Calculated properties

| compound | space group | case | functional | metastable transition level (3+/4+) above E$_{v}$ [eV] | metastable transition level (3+/4+) below E$_{c}$ [eV] | metastable double donor level (+/2+) above E$_{v}$ [eV] | metastable double donor level (+/2+) below E$_{c}$ [eV] | metastable donor level (0/+) above E$_{v}$ [eV] | metastable donor level (0/+) below E$_{c}$ [eV] |
|---|---|---|---|---|---|---|---|---|---|
| monoclinic HfO$_{2}$ | P2$_{1}$/c | carbon-on-oxygen substitution next to a lanthanum-on-hafnium substitution | HSE06 | 1.53 | 4.16 | 3.12 | 2.57 | 3.00 | 2.69 |